DFT-r2SCAN run on tetragonal ordered Hf₀.₅Ti₁.₅P [I4mm], neutral phosphorus vacancy defect (next to 1 Hf and 8 Ti), 30-atom host supercell finished: average outward movement of the atoms coordinating the defect site = 0.046 Å, largest displacement magnitude among host-lattice atoms = 0.133 Å
DFT-r2SCAN run on tetragonal TaRh₅Ga₄ [P4/mmm], neutral rhodium vacancy defect (14-fold site), 40-atom host supercell finished: average outward movement of the atoms coordinating the defect site = -0.032 Å, largest displacement magnitude among host-lattice atoms = 0.075 Å
DFT-r2SCAN run on monoclinic Hf₆Zr₂C₃N₅ [Cm], neutral carbon vacancy defect (site 3 of 3), 48-atom host supercell finished: average outward movement of the atoms coordinating the defect site = 0.097 Å, largest displacement magnitude among host-lattice atoms = 0.113 Å
DFT-r2SCAN run on tetragonal TaVRh₆ [P4/mmm], neutral vanadium vacancy defect, 32-atom host supercell finished: average outward movement of the atoms coordinating the defect site = 0.018 Å, largest displacement magnitude among host-lattice atoms = 0.044 Å
DFT-r2SCAN run on rhombohedral ordered Mg₀.₂₅Hg₀.₅Zn₀.₂₅Te [R3m], neutral mercury-on-zinc antisite defect, 32-atom host supercell finished: average outward movement of the atoms coordinating the defect site = 0.133 Å, largest displacement magnitude among host-lattice atoms = 0.135 Å
DFT-r2SCAN run on monoclinic CdHg₅STe₅ [Cm], neutral mercury vacancy defect (site 4 of 5), 36-atom host supercell finished: average outward movement of the atoms coordinating the defect site = -0.283 Å, largest displacement magnitude among host-lattice atoms = 0.337 Å
DFT-r2SCAN run on tetragonal Ta₅Nb₄Pd [P4/mmm], neutral tantalum vacancy defect (next to 8 Nb and 6 Ta), 40-atom host supercell finished: average outward movement of the atoms coordinating the defect site = -0.014 Å, largest displacement magnitude among host-lattice atoms = 0.170 Å
DFT-r2SCAN run on tetragonal FePtPdCu [I4̄m2], neutral palladium vacancy defect, 32-atom host supercell finished: average outward movement of the atoms coordinating the defect site = -0.048 Å, largest displacement magnitude among host-lattice atoms = 0.069 Å
DFT-r2SCAN run on K2PbSnAs2 [P3m1], neutral Sn-on-As antisite (next to 3 Sn), 24-atom cell finished: average outward movement of the atoms coordinating the defect site = 0.091 Å, largest displacement magnitude among host-lattice atoms = 0.095 Å
DFT-r2SCAN run on rhombohedral BaPdZnAl [R3m], neutral palladium-on-zinc antisite defect, 32-atom host supercell finished: average outward movement of the atoms coordinating the defect site = 0.023 Å, largest displacement magnitude among host-lattice atoms = 0.273 Å
DFT-r2SCAN run on rhombohedral Ga₄BAs₄Sb [R3m], neutral boron vacancy defect, 40-atom host supercell finished: average outward movement of the atoms coordinating the defect site = -0.511 Å, largest displacement magnitude among host-lattice atoms = 0.511 Å
DFT-r2SCAN run on Mg3Pt3In2 [P63/mcm], neutral Mg-on-In antisite, 32-atom cell finished: average outward movement of the atoms coordinating the defect site = -0.026 Å, largest displacement magnitude among host-lattice atoms = 0.049 Å
DFT-r2SCAN run on monoclinic CaMg₁₁Pd [C2/m], neutral calcium vacancy defect, 52-atom host supercell finished: average outward movement of the atoms coordinating the defect site = 0.006 Å, largest displacement magnitude among host-lattice atoms = 0.082 Å
DFT-r2SCAN run on trigonal YSc₃C₂S₂ [P3m1], neutral scandium vacancy defect (site 3 of 3), 32-atom host supercell finished: average outward movement of the atoms coordinating the defect site = 0.109 Å, largest displacement magnitude among host-lattice atoms = 0.188 Å
DFT-r2SCAN run on monoclinic NiGeP₃ [Cc], neutral nickel vacancy defect, 30-atom host supercell finished: average outward movement of the atoms coordinating the defect site = -0.061 Å, largest displacement magnitude among host-lattice atoms = 0.364 Å
DFT-r2SCAN run on K2TlInO4 [P2/m], neutral O vacancy (next to 2 In and 1 Tl), 32-atom cell finished: average outward movement of the atoms coordinating the defect site = -0.006 Å, largest displacement magnitude among host-lattice atoms = 0.467 Å